First-principles data

## AlN (aluminum nitride), nickel substitutional on aluminum (NiAl), charge 0, spin 3/2, about C3v symmetry, nucleus: Al with 4 N at 1.89 to 1.90 Å, 3.07 Å from the atom with the most spin, mean of 3 alike
HSE06 results
remark: the isotropic part lacks core polarization
²⁷Al isotropic hyperfine coupling constant: 0.43 MHz
²⁷Al dipolar hyperfine coupling b (A∥ = a_iso + 2b): 0.63 MHz

## α-alumina (R-3c), rhodium substitutional on aluminum (RhAl), charge +1, spin 1/2, about C1 symmetry, nucleus: Al with 6 O at 1.83 to 2.01 Å, 2.84 Å from the atom with the most spin
HSE06 results
remark: the isotropic part lacks core polarization
²⁷Al isotropic hyperfine coupling constant: 5.52 MHz
²⁷Al dipolar hyperfine coupling b (A∥ = a_iso + 2b): 1.04 MHz